First-principles data

compound	symmetry	case	method	remark	result
Ti3GeO8	C222	interstitial Ge	r²SCAN with HSE06 band edges	further charges may be stable	zero phonon line (hole capture at charge +3) 3.44 eV; relaxation energy (hole capture at charge +3) 0.92 eV; mean phonon energy (hole capture at charge +3) 79 meV; lower bound on the Huang Rhys factor (hole capture at charge +3) 11.6; classical barrier to nonradiative capture (hole capture at charge +3) 1.74 eV; emission peak if radiative (hole capture at charge +3) 2.52 eV
rhombohedral O2 Rb1 Tm1	R-3m, #166	interstitial O (O_i)	HSE06	4f levels left out	transition level above valence band (+1/0) 0.69 eV; transition level below conduction band (+1/0) 4.47 eV; transition level above valence band (0/-2) 3.34 eV; transition level below conduction band (0/-2) 1.81 eV
heidornite (Na2Ca3B5O8(SO4)2(OH)2Cl)	-	Ca vacancy (VCa), at (0, 0.39, 0.25) on a 4e lattice site	r²SCAN with HSE06 band edges	-	unpaired electrons (charge -1) 1; unpaired electrons (charge -2) 0.00
Y0.75Pr0.25VO3	Pnma, #62	chemically disordered alloy	r²SCAN+U	-	mean sizes of spin moments in atomic spheres without 4f moments (V) 1.52 μB
high quartz (SiO2)	-	neutral Si vacancy (VSi), silicon-rich environment	r²SCAN	-	change of net moment 0.0 μB
chalcopyrite AgAlSe2	-	interstitial Ag (Ag_i)	r²SCAN with HSE06 band edges	-	transition level above valence band (+1/0) 2.27 eV; transition level below conduction band (+1/0) 0.03 eV
monoclinic ordered Ga0.25Al0.75N	Cm, #8	Ho atom occupying a Ga lattice site (HoGa)	r²SCAN with HSE06 band edges	-	unpaired electrons outside 4f shells (charge +1) 1; unpaired electrons outside 4f shells (charge 0) 0.00
Mg2GaSbN4	Pmn21	Sb vacancy	HSE06	-	transition level above valence band (+3/+2) 1.32 eV; transition level below conduction band (+3/+2) 1.32 eV; transition level above valence band (+2/+1) 1.51 eV; transition level below conduction band (+2/+1) 1.13 eV; transition level above valence band (+1/0) 2.20 eV; transition level below conduction band (+1/0) 0.44 eV
triclinic Se1 Te1	P1, #1	Br atom occupying a Se lattice site (BrSe), at (0.5, 0.23, 0.68), Wyckoff 1a	r²SCAN+rVV10 with HSE06 band edges	further charges may be stable	emission width at 300 K (hole capture at charge 0) 0.32 eV
triclinic ordered Sb2Se0.75S2.25	P-1, #2	Sn atom occupying a Sb lattice site (SnSb), Wyckoff 2i, x = 0.14, y = 0.82, z = 0.53, growth conditions giving the defect its lowest formation energy	r²SCAN+rVV10 with HSE06 band edges	-	formation energy with Fermi level in mid gap 0.29 eV
Ba2V2O7	P-1	(010) surface, ending in O over VO	r²SCAN	-	outer atoms move out from slab middle (O) 0.58 Å
CuZnGaSe3	Cm	(010) surface, ending in CuZnGaSe3 over CuZnGaSe3	r²SCAN	-	surface energy 0.40 J/m²
tetragonal Cl2 Cu3 O4 Sr2	I4/mmm, #139	(103)-oriented surface, O2Cl-terminated, with Sr beneath	r²SCAN	-	work function 4.50 eV
trigonal Ba1 F6 Ga1 In1	P3m1, #156	Si atom occupying a Ga lattice site (SiGa)	r²SCAN with HSE06 band edges	-	transition level above valence band (+1/0) 3.89 eV; transition level below conduction band (+1/0) 0.92 eV; transition level above valence band (0/-1) 4.00 eV; transition level below conduction band (0/-1) 0.81 eV
orthorhombic Al2 O5 Sr2	Ima2, #46	Mg atom occupying an Al lattice site (MgAl), at (0, 0, 0.5), Wyckoff 4a	r²SCAN with HSE06 band edges	further charges may be stable; Its formation energy is below zero at every Fermi level, so either the crystal takes up this defect in bulk, or a competing phase that would limit it isn't listed	zero phonon line (electron capture at charge 0) 3.41 eV; relaxation energy (electron capture at charge 0) 1.29 eV; mean phonon energy (electron capture at charge 0) 65 meV; classical barrier to nonradiative capture (electron capture at charge 0) 0.88 eV; emission peak if radiative (electron capture at charge 0) 2.12 eV; emission width at 300 K (electron capture at charge 0) 0.74 eV
MgTi3V5O16	P1	(001) surface, ending in O (out of 3 O) over V	r²SCAN	-	work function 6.58 eV
RbLaW2O8	C2/m	V on W's site, site 4i at 0.3 0 0.07	r²SCAN with HSE06 band edges	-	emission width at 300 K (electron capture at charge 0) 0.61 eV
NbN	Fm-3m	dilute Au solute	r²SCAN	it replaces N; with a chemical potential of -1.78 eV for the replaced atom	heat of solution from its element 4.31 eV
cubic In2O3	-	N atom occupying an O lattice site neighboring a Zn atom occupying an In lattice site (NO–ZnIn)	HSE06	at or just beyond a band edge in HSE06	transition level above valence band (-1/-2) 2.77 eV; transition level below conduction band (-1/-2) -0.17 eV
monoclinic ordered Sr0.2Ca0.8O	C2/m, #12	interstitial O (O_i)	r²SCAN with HSE06 band edges	-	emission width at 300 K (hole capture at charge -2) 0.67 eV
cubic perovskite CsGeBr3	-	Ge vacancy (VGe)	HSE06	By its imaginary polar vibration the perfect crystal would distort at 0 K, and these numbers are for the undistorted form	transition level above valence band (0/-1) 0.00 eV; transition level below conduction band (0/-1) 0.88 eV; transition level above valence band (-1/-2) 0.00 eV; transition level below conduction band (-1/-2) 0.88 eV
RbPaS3	Pm-3m	P on S's site	r²SCAN+rVV10 with HSE06 band edges	-	unpaired electrons (charge +3) 0.00; unpaired electrons (charge +2) 1; unpaired electrons (charge +1) 0.00; unpaired electrons (charge 0) 1; unpaired electrons (charge -1) 0.00
Np2Co2In	P4/mbm	(100) surface, ending in Np over Co	r²SCAN	-	tensile surface stress averaged over directions 0.6 N/m
orthorhombic ordered Ga0.2Al0.8P	Imm2, #44	antisite P on the Al sublattice (PAl), 4d site at (0, 0.4, 0)	r²SCAN with HSE06 band edges	-	zero phonon line (hole capture at charge +1) 1.27 eV; relaxation energy (hole capture at charge +1) 0.25 eV; mean phonon energy (hole capture at charge +1) 40 meV; lower bound on the Huang Rhys factor (hole capture at charge +1) 6.4; classical barrier to nonradiative capture (hole capture at charge +1) 1.03 eV; emission peak if radiative (hole capture at charge +1) 1.02 eV
α-Al2O3	-	H in an interstitial position neighboring interstitial O (H_i–O_i)	HSE06	the host may rearrange around H_i–O_i(+3)	transition level above valence band (+3/+2) 0.05 eV; transition level below conduction band (+3/+2) 8.06 eV
hexagonal La1 Ni1 P1	P6_3/mmc, #194	neutral La vacancy (VLa), 2b site (0, 0, 0.25), under La-rich conditions	r²SCAN	-	unrelaxed formation energy 4.34 eV; change of net moment 0.0 μB
monoclinic Ni3 O8 Zn2	C2/m, #12	(100)-oriented surface, Zn-terminated, with 4 O beneath	r²SCAN+U	-	surface energy 0.65 J/m²
orthorhombic Mg1 Zn3 Zr1	Cmcm, #63	(010)-oriented surface, Mg-terminated, with Zn beneath	r²SCAN	-	tensile surface stress averaged over directions 1.5 N/m
orthorhombic Au1 Na1 O2	Cmcm, #63	(010)-oriented surface, Na-terminated, with 2 O beneath, from the bulk band edges	HSE06	-	ionization potential 4.29 eV
InAsSe3	C2/m	Se on In's site, in the growth that favours it most	r²SCAN+rVV10 with HSE06 band edges	-	formation energy with Fermi level in mid gap 0.26 eV
Bi2OS2	P4/nmm	-	r²SCAN+rVV10	-	layer thickness between outermost nuclei 10.90 Å; layer strain when freed -0.3 %; layer spacing in the crystal 13.91 Å; shortest contact between layers 3.35 Å
Ta5Si	Cmmm	(001) surface, ending in half a plane of Ta2Si over 3 Ta	r²SCAN	-	outer atoms move out from slab middle (Ta) -0.25 Å; outer atoms move out from slab middle (Si) -0.30 Å